First-principles data

Within DFT (PBEsol), MoN2V (Amm2, orthorhombic) is found to have an E_form of -0.97 eV per atom.

K2NbO3F (I4mm) was studied in DFT-LDA (remark: doubtful: it includes the strain energy of another functional's geometry), where its E_form equals -2.91 eV per atom.

SrSnSSe (Pmm2) was studied in MS2 (remark: doubtful: it includes the strain energy of another functional's geometry), where its E_form equals -1.32 eV per atom.

O6RuSrTe (P312, trigonal) was studied in DFT (PBEsol), where its E_form equals -1.60 eV per atom.

Within SCAN, SSe2Zn3 (Immm, orthorhombic) (remark: doubtful: it includes the strain energy of another functional's geometry) is found to have an E_form of -0.50 eV per atom.

Ag4Sn (C2/m, monoclinic) was studied in SCAN (remark: doubtful: it includes the strain energy of another functional's geometry), where its E_form equals 0.02 eV per atom.

Within TM, NbGe (P63/mmc) is found to have an E_form of -0.17 eV per atom.

GeSe2Ta (P-6m2, hexagonal) was studied in DFT (PBEsol), where its E_form equals -0.49 eV per atom.

Within mBEEF, HfMoN4Ti2 (P3m1, trigonal) is found to have an E_form of -1.30 eV per atom.

AsPS4Sb4 (Cm, monoclinic) was studied in r²SCAN+D3(BJ), where its E_form equals -0.25 eV per atom.

Within DFT-LDA, ordered Sr0.5Ca0.5PbTe0.5S1.5 (Pm, monoclinic) (remark: doubtful: it includes the strain energy of another functional's geometry) is found to have an E_form of -1.27 eV per atom.

Within DFT (PBEsol), AgK3Se4Zn2 (Cm, monoclinic) is found to have an E_form of -0.78 eV per atom.